crystal, symmetry, theory, electron density of states mass [m_e], effective density of conduction states at 300 K [per cm³], distance to the next conduction band [eV], hole mass [m_e], hole density of states mass [m_e], effective density of valence states at 300 K [per cm³]
ordered Cs0.5Na2.5Sb, "Immm, no. 71", r2SCAN+rVV10, 0.15, 1.5e+18, 0.91, 0.88, 2.3, 8.9e+19